DFT results

La8Sn3Te4S (R-3m, #166); r2SCAN+rVV10; imaginary part of the interband dielectric function at 0.5 eV 3.5; imaginary part of the interband dielectric function at 0.75 eV 4.4; imaginary part of the interband dielectric function at 1 eV 8.5; imaginary part of the interband dielectric function at 1.25 eV 9.6; imaginary part of the interband dielectric function at 1.5 eV 9.6; imaginary part of the interband dielectric function at 2 eV 9.0
Sc5Sn2Si2 (Cmce, #64); r2SCAN; real part of the dielectric constant at a wavelength of 633 nm 3.8; imaginary dielectric function ε2(633 nm) 15
Sc2AuGa (P4/mmm, #123); r2SCAN; main component Vzz of the EFG tensor at Sc -1.37 ×10²¹ V/m²; quadrupole asymmetry parameter for scandium 0.82; abs(CQ) for Sc 7.27 MHz; position of the highest-frequency peak in the scandium NQR spectrum 1.44 MHz; main component Vzz of the EFG tensor at Ga 0.51 ×10²¹ V/m²; quadrupole asymmetry parameter for gallium 0.00
alpha-copper iodate; r2SCAN; G-modulus 20.6 GPa; Young's modulus of elasticity 52.0 GPa; Poisson's ratio ν 0.26; density 5.19 g/cm3; bulk modulus (K) 29.6 GPa; AU 2.4; vs measured: density = 5.275 g/cm³ (α, monoclinic)
Na2TlPuBr6 (R3, #146); HSE06; calculated smallest direct band-gap energy Eg,dir 3.32 eV
Li2PbGeCl6 (R3); r2SCAN+rVV10; formation energy from the elements -1.5 eV/atom
Hf2VPt9 (P4/mmm, #123); r2SCAN; absolute value of the spin moment μS at the V site (SOC included) 1.74 μB; total spin magnetization with SOC 1.63 μB per formula unit
YNiAl4Ge2 (R-3m, #166); r2SCAN; (ρλ)_max (worst transport axis) 61.1 ×10⁻¹⁶ Ω m²